{"formula": "δ′-NbN", "sg": "P63/mmc", "case": "+1.5% uniaxial strain along [11-20]", "xc": "r2SCAN", "density of states within about 0.2 eV of the Fermi level [states/eV per atom]": 0.183, "mean Fermi velocity [10⁵ m/s]": 4.597, "energy relative to the unstrained cell [meV/atom]": 3.648, "uniaxial stress, positive in tension [GPa]": 7.384}
{"formula": "Cu2YBaSi2", "sg": "P-3m1", "case": "with the lattice vectors of BaYCu2Ge2", "xc": "PBEsol", "density of states within about 0.2 eV of the Fermi level [states/eV per atom]": 0.419}
{"formula": "tantalum disulfide (TaS2)", "sg": "R-3m", "case": "[11-20]–[0001] shear strain: +2.25%", "xc": "HSE06+D3(BJ)", "density of states within about 0.2 eV of the Fermi level [states/eV per atom]": 0.383, "mean Fermi velocity [10⁵ m/s]": 6.793}
{"formula": "silver antimony telluride (AgSbTe2)", "sg": "Cmmm", "xc": "LDA", "density of states within about 0.2 eV of the Fermi level [states/eV per atom]": 0.415, "mean Fermi velocity [10⁵ m/s]": 8.015}
{"formula": "Zn4Au5Ge", "sg": "P4/mmm", "case": "under 16 GPa", "xc": "LDA", "density of states within about 0.2 eV of the Fermi level [states/eV per atom]": 0.208}
{"formula": "CuNpNO", "sg": "P4/nmm", "xc": "PBEsol+SOC", "density of states within about 0.2 eV of the Fermi level [states/eV per atom]": 1.420, "largest spin moment on one atom [μB]": 2.788, "largest orbital moment on one atom, in size [μB]": 2.419}
{"formula": "RuI3", "sg": "P63/mcm", "case": "+3% shear strain between [0001] and [1-100]", "xc": "LDA", "density of states within about 0.2 eV of the Fermi level [states/eV per atom]": 0.889, "energy relative to the unstrained cell [meV/atom]": 0.515, "shear stress [GPa]": 0.199}
{"formula": "SnNb2", "sg": "I4/mmm", "xc": "PBEsol", "density of states within about 0.2 eV of the Fermi level [states/eV per atom]": 0.501, "mean Fermi velocity [10⁵ m/s]": 4.470, "shear modulus (Hill average) [GPa]": 85.72, "Young's modulus (Hill average) [GPa]": 219.5, "elastic constant C11 [GPa]": 250.2, "elastic constant C12 [GPa]": 129.7}